Simulation summary

Crystal; Symmetry; Case; Functional; Smallest-magnitude principal value of the ¹³C hyperfine tensor [MHz]; ¹³C hyperfine principal value A2 (intermediate in magnitude) [MHz]; ¹³C hyperfine principal value Azz (largest in magnitude) [MHz]; Core polarisation term of the ¹³C isotropic HFCC [MHz]
zinc-blende silicon carbide; -; boron–boron complex (B_C–B_Si), 3C polytype, charge -1, spin 1/2, about C3v symmetry, nucleus: C with 4 Si at 1.88 to 1.92 Å, 3.15 Å from the atom with the most spin, mean of 3 alike; HSE06 hybrid DFT; 8.71; 8.80; 17.9; -3.12
C; Fd-3m; Sn on C's site next to a vacancy of C, charge -1, spin 1/2, about C2h symmetry, nucleus: C with 4 C at 1.52 to 1.55 Å, 2.41 Å from the atom with the most spin, mean of 4 alike; HSE06 hybrid DFT; 5.28; 5.40; 10.2; -1.47